DFT results

At the PBEsol level, NaTlTeBr4Cl2 (C2, #5) (remark: doubtful) shows an electron effective mass m* of 0.85 m_e.
According to OFR2, PtRbF6 (R-3m, #166) (remark: doubtful: it includes the strain energy of another functional's geometry) has a ΔE_f of -1.73 eV atom⁻¹.